Simulation summary

Al₂La in the amorphous state, melt-quench model; DFT (PBEsol) (remark: a learned potential made the glass); La–La distance of closest approach 2.96 Å; shortest La–Al distance 2.94 Å; Al–Al distance of closest approach 2.52 Å